Computed values

Tl11CuPa4F32 (space group Cm) | PBE0 | calculated energy band gap: 4.07 eV
(001) Cs1 Ga2 Sb4 Ta8 surface (space group P4/mmm, No. 123) | r²SCAN | ΔE_ads of undissociated H₂ at the r²SCAN level: -0.09 eV